DFT results

VOF2 (C2/c, monoclinic); v2-sregTM; net spin moment: 0.2 μB per atom
CaIrGaSn (Cmc2_1, orthorhombic), pressure: 2 GPa; HSE; volume per atom: 20 A^3/atom
Ge7C (P-43m, cubic); optB88-vdW (remark: doubtful: it includes the strain energy of another functional's geometry); enthalpy of formation: 0.3 eV/atom
Ca2ZnGe2O7 (P-421m); GGA-PBEsol (remark: doubtful); m_h* (harmonic average over directions): 1.241 m₀
La4PdAg3 (Pmm2, orthorhombic), (001) biaxial strain, ε = -0.75%; GGA-PBEsol; volume per atom: 26 A^3/atom
NiAu8 (I4/mmm, tetragonal); r²SCAN; cell length a: 8.681 Å; c lattice constant: 4.019 Å; ρ_calc: 17.92 g cm⁻³; mean NN distance: 2.821 Å; shortest Au nearest-neighbour distance: 2.797 Å; first-shell Au bond distance (max.): 2.983 Å
MgHg2Be2S5 (I-4m2, tetragonal); PET-OMat-S (machine-learned potential); lowest zone-centre optic mode frequency (negative when imaginary): 23.60 cm-1
SrCd4O5 (C2/m, monoclinic); HSE; calculated lowest direct band-gap energy E_dir: 1.730 eV